Calculated properties

- InB3As4 [R3m], at 10 GPa: DFT (r2SCAN) (remark: without LO-TO splitting) top zone-centre optical mode 740 cm-1
- Na2Sn2O5 [C2/m]: MACE-MPA-0 (machine-learned potential) (remark: without LO-TO splitting) top zone-centre optical mode 750 cm-1